When a V_O defect in the vicinity of the interface between HfO$_{2}$/SiO$_{2}$ and Si$_{0.75}$Ge$_{0.25}$(001) coherently strained to Si (2.6 Å into the amorphous SiO2 from interface 1, the upper (001) face of Si0.75Ge0.25 against SiO2, total charge 0, reaction: among the atoms of Si-Si + HF, a step that breaks F-H and forms Hf-O, O-Hf, Si-H and Si-F) is calculated with HISS (remark: one path at one site in one model; a more direct path may be much lower; not checked against measurements), the transition-state energy relative to the isolated neutral site and gas-phase HF is 1.30 eV.